## Au3Pb (Pm-3m)
vdW-DF results
bulk modulus: 76 GPa